Within r²SCAN, lead barysilite (Pb3Si2O7) is found to have a rigidity modulus of 14.3 GPa, a Young modulus of 36.9 GPa, a Poisson ratio (ν) of 0.29, a crystallographic density D_x of 6.72 g/cc, a bulk modulus of 21.8 GPa and a universal anisotropy of 3.0. Measurements on Pb3Si2O7 (R-3c) find a density of 6.707 g/cm³ (barysilite).